{"compound": "In2GaAl2P5", "space_group": "R3m, #160", "system": "(11-20) surface, 8.0 Å thin film", "method": "revPBE+D3(BJ)", "electron affinity (EA) [eV]": 4.1}